First-principles data

Compound	Space group	Method	F_vib(50 K) [meV per atom]	F_vib(100 K) [meV per atom]	F_vib(200 K) [meV per atom]	F_vib(298 K) [meV per atom]	F_vib(600 K) [meV per atom]	F_vib(1000 K) [meV per atom]
Lu₃Ni₆Si₂	Im3̄m, cubic	DFT-r2SCAN	34	31	14	-13	-140	-367
TaMnFeSn	F-43m	DFT-r2SCAN	31	28	10	-19	-150	-383
ScIn₂AlO₆	R3, rhombohedral	DFT-r2SCAN	69	68	61	47	-32	-193
rhombohedral Cr2S3	R-3	DFT-r2SCAN	47	46	35	16	-85	-276